compound	symmetry	theory	result
CaSn2Cl6	P21/c	r2SCAN+rVV10	nearest neighbours (Sn–Cl) 2.65 Å; nearest neighbours (Ca–Cl) 2.74 Å
tetragonal FePt15Zn4	P4/mmm, no. 123	DFT-r2SCAN	nearest neighbours (Fe–Pt) 2.73 Å; nearest neighbours (Pt–Pt) 2.73 Å; nearest neighbours (Pt–Zn) 2.74 Å
tetragonal Y6PdZn	I4/mmm, no. 139	DFT-r2SCAN	nearest neighbours (Y–Pd) 3.05 Å; nearest neighbours (Y–Zn) 3.05 Å; nearest neighbours (Y–Y) 3.44 Å
tetragonal NbNi6Te2	I4mm, no. 107	DFT-r2SCAN	nearest neighbours (Ni–Te) 2.51 Å; nearest neighbours (Nb–Ni) 2.55 Å; nearest neighbours (Ni–Ni) 2.56 Å
orthorhombic Ti6ZnIn5	Cmmm, no. 65	DFT-r2SCAN	nearest neighbours (Ti–In) 2.90 Å; nearest neighbours (Zn–In) 2.90 Å; nearest neighbours (Ti–Ti) 2.93 Å; nearest neighbours (In–In) 2.94 Å
RhIr3Al4	I4/mmm	DFT-r2SCAN	nearest neighbours (Ir–Al) 2.58 Å; nearest neighbours (Rh–Al) 2.58 Å
C18H12CoN2S2	P21/c	r2SCAN+rVV10	nearest neighbours (H–C) 1.08 Å; nearest neighbours (N–C) 1.32 Å; nearest neighbours (C–C) 1.37 Å; nearest neighbours (C–S) 1.75 Å; nearest neighbours (N–Co) 2.08 Å
hexagonal Cr2RhN	P-6m2, no. 187	DFT-r2SCAN	nearest neighbours (Cr–N) 2.03 Å; nearest neighbours (Cr–Rh) 2.67 Å
rhombohedral KHf2(AsO4)3	R-3c, no. 167	DFT-r2SCAN	nearest neighbours (As–O) 1.67 Å; nearest neighbours (Hf–O) 2.05 Å; nearest neighbours (K–O) 2.81 Å
AgCdRhF6	P42nm	DFT-r2SCAN	nearest neighbours (Rh–F) 1.99 Å; nearest neighbours (Cd–F) 2.23 Å; nearest neighbours (Ag–F) 2.33 Å
Li4Np3TiS8	R-3m	DFT-r2SCAN	nearest neighbours (Ti–S) 2.60 Å; nearest neighbours (Li–S) 2.69 Å; nearest neighbours (Np–S) 2.76 Å
ScPtAg	Cmcm	DFT-r2SCAN	nearest neighbours (Sc–Pt) 2.79 Å; nearest neighbours (Ag–Ag) 2.80 Å
BaSc2Se4	Pnma	r2SCAN+rVV10	nearest neighbours (Sc–Se) 2.66 Å; nearest neighbours (Ba–Se) 3.24 Å
triclinic CuRuF6	P-1, no. 2	r2SCAN+U	nearest neighbours (Ru–F) 1.87 Å; nearest neighbours (Cu–F) 1.92 Å
La8NiCu2	C2/m	DFT-r2SCAN	nearest neighbours (La–Cu) 2.84 Å; nearest neighbours (La–Ni) 3.01 Å
tetragonal Sr2Pd3PtBi4	P-4m2, no. 115	r2SCAN+rVV10	nearest neighbours (Pd–Bi) 2.68 Å; nearest neighbours (Pt–Bi) 2.76 Å; nearest neighbours (Sr–Pd) 3.50 Å
monoclinic KCaMnBr5	C2/c, no. 15	r2SCAN+U+rVV10	nearest neighbours (Mn–Br) 2.50 Å; nearest neighbours (Ca–Br) 2.78 Å; nearest neighbours (K–Br) 3.22 Å
orthorhombic CuSbOSe	Pmc21, no. 26	DFT-r2SCAN	nearest neighbours (Sb–O) 2.05 Å; nearest neighbours (Cu–Se) 2.36 Å
orthorhombic Ba2MgAu3	Fmmm, no. 69	DFT-r2SCAN	nearest neighbours (Mg–Au) 2.66 Å; nearest neighbours (Ba–Au) 3.51 Å
monoclinic Ac3Pt4Si2	C2/m, no. 12	DFT-r2SCAN	nearest neighbours (Pt–Si) 2.39 Å; nearest neighbours (Ac–Pt) 3.22 Å
monoclinic CsVCl14	C2, no. 5	r2SCAN+rVV10	nearest neighbours (Cl–Cl) 2.00 Å; nearest neighbours (V–Cl) 2.18 Å; nearest neighbours (Cs–Cl) 3.35 Å
hexagonal Sr4Mg3	P6/mmm, no. 191	DFT-r2SCAN	nearest neighbours (Mg–Mg) 3.36 Å; nearest neighbours (Sr–Sr) 3.46 Å
orthorhombic SrAu3Sn3	Pmmn, no. 59	DFT-r2SCAN	nearest neighbours (Au–Sn) 2.78 Å; nearest neighbours (Sr–Au) 3.33 Å
Ba6RhAs2I3	C2/m	r2SCAN+rVV10	nearest neighbours (Ba–Rh) 3.09 Å; nearest neighbours (Ba–As) 3.23 Å; nearest neighbours (Ba–I) 3.64 Å
orthorhombic ZrRhZn2	Pmmn, no. 59	DFT-r2SCAN	nearest neighbours (Rh–Zn) 2.63 Å; nearest neighbours (Zr–Rh) 2.72 Å
tetragonal ordered CaIn0.2Ga0.8	P4/mmm, no. 123	DFT-r2SCAN	nearest neighbours (Ca–Ga) 3.16 Å; nearest neighbours (Ca–In) 3.31 Å
orthorhombic MgRuGa	Amm2, no. 38	DFT-r2SCAN	nearest neighbours (Ru–Ga) 2.60 Å; nearest neighbours (Mg–Ga) 2.66 Å; nearest neighbours (Mg–Ru) 2.66 Å
rhombohedral Na4Sc3AlS8	R-3m, no. 166	DFT-r2SCAN	nearest neighbours (Al–S) 2.49 Å; nearest neighbours (Sc–S) 2.58 Å; nearest neighbours (Na–S) 2.83 Å
tetragonal LaGa6Al	P4/mmm, no. 123	DFT-r2SCAN	nearest neighbours (Ga–Ga) 2.44 Å; nearest neighbours (Ga–Al) 2.67 Å; nearest neighbours (La–Ga) 3.33 Å
rhombohedral TlInAt2	R-3m, no. 166	r2SCAN+rVV10	nearest neighbours (In–At) 3.49 Å; nearest neighbours (Tl–At) 3.52 Å
monoclinic Sc6Sb3TeSe2	C2/m, no. 12	DFT-r2SCAN	nearest neighbours (Sc–Se) 2.80 Å; nearest neighbours (Sc–Sb) 2.83 Å; nearest neighbours (Sc–Te) 2.93 Å
Cu2CoTeO6	C2/c	r2SCAN+U	nearest neighbours (Te–O) 1.90 Å; nearest neighbours (Cu–O) 1.91 Å; nearest neighbours (Co–O) 2.02 Å